Simulation summary

At the r²SCAN + transition-state theory level, an O vacancy in amorphous In-Ga-Zn oxide (In:Ga:Zn = 3:2:1) (174-atom sample no. 8) (remark: a learned potential made the glass; not checked against measurements) shows an Arrhenius Ea of defect diffusivity D, charge +2, 100–400 °C of 1.27 eV and a log₁₀(D₀ / cm² s⁻¹) for charge state +2, 100–400 °C of -1.8.
According to r²SCAN ΔSCF on r²SCAN+rVV10 geometries, an S atom (bonded to H and C, and to Si of the surface) of intact adsorbed MeSH on bare (100)-oriented silicon surface with asymmetric dimers in a primitive (2×2) pattern (areal coverage of 0.85 per square nanometer) (remark: its lab check passed, but had no case like this; at best metastable, as a reacted form is lower) has a BE(S 2p3/2) relative to E_vac of the surface prior to adsorption (single-line experimental calibration) of 169.41 eV.